Simulation summary

Ge(100)-(2×1), with one H on each dimer atom, etch step (*Ge)2(*GeH)Ge(OH) + HF(g) → (*Ge)2GeF(OH) + *GeH2 (HF breaking the Ge-Ge dimer bond), 1.28 nm² cell
functional: rev-vdW-DF2//r²SCAN+rVV10
remark: not checked against measurements
pre-reaction adsorption energy (negative = favorable): -0.64 eV
energy of the product state with respect to the non-interacting reactants: -0.55 eV

amorphous Si3N4 with 4.3 NH2 and 4.3 NH per nm², reaction NH2* + H2O2 → OOH* + NH3 (surface group's replacement), 1.16 nm² cell
functional: r²SCAN+rVV10
remark: not checked against measurements; one patch of a glass that a learned potential made
adsorption energy prior to reaction (negative values indicate binding): -1.07 eV
ΔE from infinitely separated reactants to infinitely separated products for the best of the sites tested: -0.77 eV